Computed values

With r²SCAN, we obtain for Si_As in monoclinic Ga₆P₄AsSb (Pm) (1 out of 4) an energy of substitution of 1.3 eV.

With PET-OMAD-S (machine-learned potential), we obtain for Mo_W (next to 2 S and 4 Se) in triclinic W₃ReSSe₇ (P1) (1 out of 6) (remark: doubtful: it includes the strain energy of another functional's geometry) an energy of substitution of -0.3 eV.

Calculations on Lu substituting for La in CaLaPdCu (F-43m) (1 in 8) with MACE-MPA-0 (machine-learned potential) yield an energy of substitution of -0.1 eV.

Calculations on Y_Pt in half-Heusler TiPtGe (1 out of 8) with WC (remark: doubtful: it includes the strain energy of another functional's geometry) yield an energy of substitution of 6.2 eV.